Within r²SCAN, tetragonal Co2FeGe (#123) is found to have a 3d-projected local density of states at the Fermi level per eV per cobalt atom of 0.15, a 3d-projected local density of states at the Fermi level per eV per iron atom of 0.29, a 4s-projected local density of states at the Fermi level per eV per germanium atom of 0.024 and a 4p-projected local density of states at the Fermi level per eV per germanium atom of 0.21.
Within r²SCAN+rVV10, monoclinic Rb3Ce2ThSe6 (#12) is found to have a 5d-projected local density of states at the Fermi level per eV per cerium atom of 0.80, a 4f-projected local density of states at the Fermi level per eV per cerium atom of 2.32, a 6d-projected local density of states at the Fermi level per eV per thorium atom of 0.94, a 5f-projected local density of states at the Fermi level per eV per thorium atom of 0.27 and a 4p-projected local density of states at the Fermi level per eV per selenium atom of 0.045.
rhombohedral AgBi2TeS3 (#166) was studied in r²SCAN+rVV10, where its 4d-projected local density of states at the Fermi level per eV per silver atom equals 0.18, its 6s-projected local density of states at the Fermi level per eV per bismuth atom equals 0.13, its 6p-projected local density of states at the Fermi level per eV per bismuth atom equals 0.021, its 5s-projected local density of states at the Fermi level per eV per tellurium atom equals 0.004, its 5p-projected local density of states at the Fermi level per eV per tellurium atom equals 0.95 and its 3p-projected local density of states at the Fermi level per eV per sulfur atom equals 0.33.
Within r²SCAN, Ni3S2 (P-421m) is found to have a 3d-projected local density of states at the Fermi level per eV per nickel atom of 0.78 and a 3p-projected local density of states at the Fermi level per eV per sulfur atom of 0.37.
Ni4Rh2Pt3 (C2/m) was studied in r²SCAN, where its 3d-projected local density of states at the Fermi level per eV per nickel atom equals 1.05, its 4d-projected local density of states at the Fermi level per eV per rhodium atom equals 0.99 and its 5d-projected local density of states at the Fermi level per eV per platinum atom equals 0.57.
YSbTe (P4/nmm) was studied in r²SCAN+rVV10, where its 4d-projected local density of states at the Fermi level per eV per yttrium atom equals 0.085, its 5s-projected local density of states at the Fermi level per eV per antimony atom equals 0.017, its 5p-projected local density of states at the Fermi level per eV per antimony atom equals 0.17, its 5s-projected local density of states at the Fermi level per eV per tellurium atom equals 0.004 and its 5p-projected local density of states at the Fermi level per eV per tellurium atom equals 0.22.
Within r²SCAN+rVV10, orthorhombic Ba2InZrS5 (#36) is found to have a 5d-projected local density of states at the Fermi level per eV per barium atom of 0.044, a 5s-projected local density of states at the Fermi level per eV per indium atom of 0.17, a 5p-projected local density of states at the Fermi level per eV per indium atom of 0.039, a 4d-projected local density of states at the Fermi level per eV per zirconium atom of 0.82 and a 3p-projected local density of states at the Fermi level per eV per sulfur atom of 0.049.
CoSn2 (Cmce) was studied in r²SCAN, where its 3d-projected local density of states at the Fermi level per eV per cobalt atom equals 0.66, its 5s-projected local density of states at the Fermi level per eV per tin atom equals 0.038 and its 5p-projected local density of states at the Fermi level per eV per tin atom equals 0.12.
tetragonal TaVAl2 (#139) was studied in r²SCAN, where its 5d-projected local density of states at the Fermi level per eV per tantalum atom equals 0.48, its 3d-projected local density of states at the Fermi level per eV per vanadium atom equals 0.99 and its 3p-projected local density of states at the Fermi level per eV per aluminum atom equals 0.098.
Within r²SCAN, Ti4MnIr (P4/mmm) is found to have a 3d-projected local density of states at the Fermi level per eV per titanium atom of 0.87, a 3d-projected local density of states at the Fermi level per eV per manganese atom of 1.12 and a 5d-projected local density of states at the Fermi level per eV per iridium atom of 0.28.
monoclinic Cs2BH4 (#11) was studied in r²SCAN+rVV10, where its 2p-projected local density of states at the Fermi level per eV per boron atom equals 0.011 and its 1s-projected local density of states at the Fermi level per eV per hydrogen atom equals 0.005.
tetragonal Hf2CoIr (#123) was studied in r²SCAN, where its 5d-projected local density of states at the Fermi level per eV per hafnium atom equals 0.46, its 3d-projected local density of states at the Fermi level per eV per cobalt atom equals 0.15 and its 5d-projected local density of states at the Fermi level per eV per iridium atom equals 0.52.
Within r²SCAN, cubic Y3InN (#221) is found to have a 4d-projected local density of states at the Fermi level per eV per yttrium atom of 0.62, a 5s-projected local density of states at the Fermi level per eV per indium atom of 0.00, a 5p-projected local density of states at the Fermi level per eV per indium atom of 0.010 and a 2p-projected local density of states at the Fermi level per eV per nitrogen atom of 0.030.
Within r²SCAN, cubic Y4PdGa12 (#229) is found to have a 4d-projected local density of states at the Fermi level per eV per yttrium atom of 0.23, a 4d-projected local density of states at the Fermi level per eV per palladium atom of 0.080, a 4s-projected local density of states at the Fermi level per eV per gallium atom of 0.052 and a 4p-projected local density of states at the Fermi level per eV per gallium atom of 0.12.
Within r²SCAN+rVV10, tetragonal Sr8P5Te (#82) is found to have a 4d-projected local density of states at the Fermi level per eV per strontium atom of 0.20, a 3p-projected local density of states at the Fermi level per eV per phosphorus atom of 1.23, a 5s-projected local density of states at the Fermi level per eV per tellurium atom of 0.005 and a 5p-projected local density of states at the Fermi level per eV per tellurium atom of 0.20.
Within r²SCAN, Ca8RhAg2 (C2/m) is found to have a 3d-projected local density of states at the Fermi level per eV per calcium atom of 0.71, a 4d-projected local density of states at the Fermi level per eV per rhodium atom of 0.22 and a 4d-projected local density of states at the Fermi level per eV per silver atom of 0.037.
orthorhombic Sc4Se3S (#65) was studied in r²SCAN, where its 3d-projected local density of states at the Fermi level per eV per scandium atom equals 0.88, its 4p-projected local density of states at the Fermi level per eV per selenium atom equals 0.058 and its 3p-projected local density of states at the Fermi level per eV per sulfur atom equals 0.026.
orthorhombic La2RhIn3 (#25) was studied in r²SCAN, where its 5d-projected local density of states at the Fermi level per eV per lanthanum atom equals 0.72, its 4f-projected local density of states at the Fermi level per eV per lanthanum atom equals 0.11, its 4d-projected local density of states at the Fermi level per eV per rhodium atom equals 0.55, its 5s-projected local density of states at the Fermi level per eV per indium atom equals 0.025 and its 5p-projected local density of states at the Fermi level per eV per indium atom equals 0.57.
Within r²SCAN, tetragonal Nb2NiRh (#123) is found to have a 4d-projected local density of states at the Fermi level per eV per niobium atom of 0.99, a 3d-projected local density of states at the Fermi level per eV per nickel atom of 0.72 and a 4d-projected local density of states at the Fermi level per eV per rhodium atom of 0.48.
Within r²SCAN, In3Sn4Bi (Pmn21) is found to have a 5s-projected local density of states at the Fermi level per eV per indium atom of 0.13, a 5p-projected local density of states at the Fermi level per eV per indium atom of 0.29, a 5s-projected local density of states at the Fermi level per eV per tin atom of 0.071, a 5p-projected local density of states at the Fermi level per eV per tin atom of 0.42, a 6s-projected local density of states at the Fermi level per eV per bismuth atom of 0.036 and a 6p-projected local density of states at the Fermi level per eV per bismuth atom of 0.35.
Within r²SCAN, tetragonal MgTiCu4Zn2 (#123) is found to have a 3d-projected local density of states at the Fermi level per eV per titanium atom of 1.69, a 3d-projected local density of states at the Fermi level per eV per copper atom of 0.11 and a 3d-projected local density of states at the Fermi level per eV per zinc atom of 0.009.
monoclinic PtIrS4 (#12) was studied in r²SCAN+rVV10, where its 5d-projected local density of states at the Fermi level per eV per platinum atom equals 0.12, its 5d-projected local density of states at the Fermi level per eV per iridium atom equals 0.62 and its 3p-projected local density of states at the Fermi level per eV per sulfur atom equals 0.31.
orthorhombic La3Ti2O7 (#69) was studied in r²SCAN+U, where its 5d-projected local density of states at the Fermi level per eV per lanthanum atom equals 0.24, its 4f-projected local density of states at the Fermi level per eV per lanthanum atom equals 0.16, its 3d-projected local density of states at the Fermi level per eV per titanium atom equals 0.49 and its 2p-projected local density of states at the Fermi level per eV per oxygen atom equals 0.014.
hexagonal VIrSi (#187) was studied in r²SCAN, where its 3d-projected local density of states at the Fermi level per eV per vanadium atom equals 1.24, its 5d-projected local density of states at the Fermi level per eV per iridium atom equals 0.34 and its 3p-projected local density of states at the Fermi level per eV per silicon atom equals 0.20.